Simulation summary

crystal; space group; theory; result
NaBF4; Pmn21; HSE06; calculated E_gap 10.11 eV
HfCu4Ga3; P4/mmm; r²SCAN; average volume per atom 14.0 Å3/atom